DFT results

We ran HSE03 on monoclinic ruthenium germanide RuGe2 [C2/m] (remark: without LO-TO splitting) and found that its maximum zone-center phonon frequency (no LO-TO splitting) is 345 cm^-1.

We ran rVV10 on tetragonal Cd-Fe-Sn compound CdFeSn [P4/nmm] and found that its net magnetization is 0.00 Bohr magnetons per atom.

When hexagonal Ba-Cd compound BaCd5 [P6/mmm] is calculated with HSEsol+SOC, the calculated E_g is 0.00 eV.

We ran SevenNet-0 (machine-learned potential) on tetragonal zirconium gallium antimonide Zr2GaSb3 [P-4m2] and found that its mean atomic volume is 22.8 Å^3/atom.

When η-AuSn4 [Ccce] (+0.8% biaxial strain in the (010) plane) is calculated with LDA, the density of states within about 0.2 eV of the Fermi energy is 0.463 states/eV per atom.

When cubic barium gold phosphide Ba2AuP [Fm-3m] ((111) biaxial strain, ε = +1.5%) is calculated with r2SCAN (remark: without LO-TO splitting), the maximum zone-center phonon frequency (no LO-TO splitting) is 148 cm^-1.

When monoclinic calcium zirconium titanium oxide CaZrTi2O7 [C2] is calculated with MACE-MPA-0 (machine-learned potential) (remark: without LO-TO splitting), the maximum zone-center phonon frequency (no LO-TO splitting) is 790 cm^-1.

When cubic NaRa2O6Cl [Fm-3m] is calculated with LDA, the refractive index difference n_e − n_o is 0.000.

We ran r2SCAN on rhombohedral sodium lithium bismuth chloride NaLi2BiCl6 [R3] and found that its effective mass of electrons is 1.12 m0.

We ran PBEsol on monoclinic Ta-V-Fe-Co compound Ta2VFe2Co [C2/m] and found that its heat of formation is -0.29 eV/atom.

We ran PBEsol on BaCu2O2 [I41/amd] (+4.5% shear strain between [001] and [100]) and found that its min. optical phonon freq. at Γ (imag. as negative) is 45.88 cm^-1.

When monoclinic Be2Zn2Te3S [Pm] is calculated with SevenNet-l3i5+D3(BJ) (machine-learned potential), the heat of formation is -0.45 eV/atom.